First-principles data

Si3Ge (P-4m2) with Pb on 6.25% of the Ge sites (7.5×10²⁰ cm⁻³), ordered alloy, periodic array of neutral dopants, at the undoped r2SCAN lattice, no spin-orbit coupling by r²SCAN (remark: not checked against measurements) => energy of the conduction valley at 0.33 of the way from Γ to Z relative to the band edge in the undoped host 0.189 eV, doping-induced change in the energy of the conduction valley at 0.33 of the way along Γ→Z relative to the CBM 0.042 eV